Computed values

## Sc4SnN3 (space group P63/mmc)
the Boltzmann equation for a metal (r²SCAN, scaled by Ziman's formula, with PBEsol's spin-orbit correction) results
ρ_ph(77 K) from Ziman's formula (r2SCAN, with any SOC correction): 1.56 μΩ-cm

## Hf₂AlC MAX phase
the Boltzmann equation for a metal (r²SCAN, scaled by Ziman's formula, with PBEsol's spin-orbit correction) results
ρ_ph(77 K) from Ziman's formula (r2SCAN, with any SOC correction): 2.24 μΩ-cm

## antiperovskite Y₃SnC
the Boltzmann equation for a metal (r²SCAN, scaled by Ziman's formula, with PBEsol's spin-orbit correction) results
ρ_ph(77 K) from Ziman's formula (r2SCAN, with any SOC correction): 5.12 μΩ-cm

## Th3Ru2Al4 (space group P-62m), spin-orbit: if heavy
the Boltzmann equation for a metal (r²SCAN, scaled by Ziman's formula, with PBEsol's spin-orbit correction) results
ρ_ph(77 K) from Ziman's formula (r2SCAN, with any SOC correction): 13.66 μΩ-cm

## PdTeSe (space group No. 156)
the Boltzmann equation for a metal (r²SCAN, scaled by Ziman's formula, with PBEsol's spin-orbit correction) results
ρ_ph(77 K) from Ziman's formula (r2SCAN, with any SOC correction): 5.38 μΩ-cm

## LaIrPO (space group No. 129)
the Boltzmann equation for a metal (r²SCAN, scaled by Ziman's formula, with PBEsol's spin-orbit correction) results
ρ_ph(77 K) from Ziman's formula (r2SCAN, with any SOC correction): 6.64 μΩ-cm

## HfZr₄C₄ (space group No. 12), spin-orbit: if heavy
the Boltzmann equation for a metal (r²SCAN, scaled by Ziman's formula, with PBEsol's spin-orbit correction) results
ρ_ph(77 K) from Ziman's formula (r2SCAN, with any SOC correction): 1.61 μΩ-cm

## Sc3PtAl3Ge2 (space group P-62m)
the Boltzmann equation for a metal (r²SCAN, scaled by Ziman's formula, with PBEsol's spin-orbit correction) results
ρ_ph(77 K) from Ziman's formula (r2SCAN, with any SOC correction): 8.06 μΩ-cm

## 1T-TiTe2 (space group P-3m1)
the Boltzmann equation for a metal (r²SCAN, scaled by Ziman's formula, with PBEsol's spin-orbit correction) results
ρ_ph(77 K) from Ziman's formula (r2SCAN, with any SOC correction): 16.76 μΩ-cm

## HfIr₂Zn (space group No. 225)
the Boltzmann equation for a metal (r²SCAN, scaled by Ziman's formula, with PBEsol's spin-orbit correction) results
ρ_ph(77 K) from Ziman's formula (r2SCAN, with any SOC correction): 1.81 μΩ-cm

## ordered Ba₀.₅Ca₀.₅Sn (space group No. 63)
the Boltzmann equation for a metal (r²SCAN, scaled by Ziman's formula, with PBEsol's spin-orbit correction) results
ρ_ph(77 K) from Ziman's formula (r2SCAN, with any SOC correction): 25.17 μΩ-cm

## PtSbTe (space group No. 198)
the Boltzmann equation for a metal (r²SCAN, scaled by Ziman's formula, with PBEsol's spin-orbit correction) results
ρ_ph(77 K) from Ziman's formula (r2SCAN, with any SOC correction): 7.64 μΩ-cm